Computed values

| Compound | Case | Method | Remark | Hafnium-fluorine distance in the transition-state geometry, for the bond that forms [Å] | Nitrogen-hydrogen distance in the transition-state geometry, for the bond that forms [Å] | Oxygen-hydrogen distance in the transition-state geometry, for the bond that forms [Å] | F-H separation at the saddle point (bond broken in the reaction) [Å] | N-H separation at the saddle point (bond broken in the reaction) [Å] | O-Hf distance at the transition state, a bond that the reaction breaks, shorter of two [Å] |
|---|---|---|---|---|---|---|---|---|---|
| aminated (001) surface of monoclinic HfO2, with 3.8 bridging NH2 and 3.8 bridging OH per nm² | etch step *Hf + *OH + HF(g) + NH3(g) → *Hf-F + H2O(g) + NH3(g) (HF turning OH into H2O, with NH3 as the proton's relay), periodic surface cell, 1.06 nm² in area | r2SCAN+rVV10 | the surface is metastable, as it has a lower form | 2.06 | 1.03 | 1.24 | 1.72 | 1.28 | 2.24 |